Crystal  System  Theory  Remark  Minimum E$_{seg}$ with respect to an equivalent bulk CoSi$_{2}$ site (negative if bound) [eV]
Ru substituting for Si at the Σ9 (221)[1-10] symmetric tilt grain boundary of fluorite CoSi$_{2}$  0.79 solute atoms/nm²  RPBE  not checked against measurements  -1.26